Q: What does PBEsol give for RbInAsH (P3m1)?
A: The electron effective mass is 0.08 m_e.

Q: What does PBEsol give for Ag3TaSSe3 (No. 160)?
A: The electron effective mass is 0.45 m_e.